First-principles data

[RPBE] a Si dangling bond (backed by two Si and one O) near the interface of Al-doped HfO2/SiO2 on Si(001), 0.5 Å into the Si from interface 1, the upper (001) face of Si against SiO2, total charge 0, reaction: Si• + H2 → Si-H + H (remark: one path at one site in one model; the same calculation in HSE06 missed its lab check): EIS relative to neutral DB + H2(g) = 0.17 eV, transition-state energy relative to the isolated neutral dangling bond and gas-phase H2 = 1.22 eV, ΔE_rxn (separated reactants → separated products) = 1.10 eV
[r2SCAN+rVV10] clean Ru(0001) surface, tricarbonyl(1,3-cyclohexadiene)ruthenium adsorbed on a full inhibitor layer of 3-hexyne (bound by hexyne → C6H9* + ½ H2; 3.2 per nm²), 1.57 nm² cell (remark: not checked against measurements): non-dissociative adsorption energy (negative if bound) = -0.53 eV
[PBEsol ΔSCF on r2SCAN+rVV10 geometries] bare Mo(110), N atom (in C2H6N; bonded to 2 C, and to 2 Mo of the surface) of the adsorbed product of the step SiMe3* → SiMe2* + Me* (earlier: SiMe3(NMe2) dissociates at its bond to NMe2), coverage 0.89 per nm² (remark: not checked against measurements; the product may have lower forms): shift in nitrogen 1s binding energy, after adding the work function of the surface without adsorbate, from that of N bonded to 2 C and one Si in N,N-dimethyltrimethylsilylamine vapour = -0.50 eV
[r2SCAN meta-GGA] amorphous indium-zinc oxide (1:5 In:Zn), Zn atom (bonded to 4 O; 3.73 Å from the defect) at interstitial H (charge +1; as a hydroxyl; nearest metals Zn at 2.4 Å, Zn at 2.5 Å, Zn at 2.5 Å, Zn at 2.6 Å and Zn at 2.7 Å) (remark: such values missed their lab check; a learned potential made the glass; includes a lasting rearrangement of the glass): C_Q(⁶⁷Zn) = 17.8 MHz, quadrupole asymmetry parameter η = 0.51
[RPBE//rev-vdW-DF2] the reaction Si(CH3)2* → SiCH3* + CH3* on Al-terminated θ-CuAl2(001) (remark: not checked against measurements): ΔrE for separately adsorbed species = -0.07 eV
[HSE06 hybrid DFT] 4H-SiC (P63mc), F on C's site next to a vacancy of C, in its lowest form at each charge (remark: a charge isn't stable at this strain; not checked against measurements): (0/-1) charge transition level above the VBM at -1.5% hydrostatic volume change = 2.209 eV, ε(0/-1) − E_VBM at -2% biaxial (001) strain = 2.200 eV, thermodynamic transition level (0/-1) relative to the valence band maximum, uniaxial stress along [100] giving -1% strain, energetically preferred orientation = 2.189 eV
[PW6B95-D3(BJ)//ωB97X-D3(BJ)] gas-phase reaction MoO2Br2 + SiH(OSiH3)3 → MoH(O)(OSi(OSiH3)3)Br2, second reactant: a molecular model of a hydride; surface modeled: silica (remark: not checked against measurements): enthalpy of reaction at 298 K = -97.3 kJ/mol
[scalar-relativistic r2SCAN] Cu + Cd system (two neutral atoms in free space), lowest electronic state found, positive if the Cd end is positive: μ(R = 0.7 Å) = -0.49 D, μ(R = 0.8 Å) = -0.51 D, μ(R = 0.9 Å) = -0.03 D, μ(R = 1 Å) = -0.04 D, μ(R = 1.1 Å) = -0.47 D, μ(R = 1.2 Å) = -0.67 D